Calculated properties

HSE06@PBE predicts that Li₂BaMgP₂O₈ in P3̄, #147 has a theoretical widest gap near the Fermi level of 7.842 eV and a theoretical gap between filled and empty levels of 7.842 eV.